compound	symmetry	case	functional	computed band-gap energy [eV]
tetragonal GaNi$_{2}$La$_{2}$(100)	P4/mbm	7.2 Å thick film	HSE06	0.0
ZnBaP	-	thin film exposing the (010) face, about 12 Å thick, orientation given in the ordered crystal's axes, with cadmium in place of the outermost zinc	HSEsol	0.5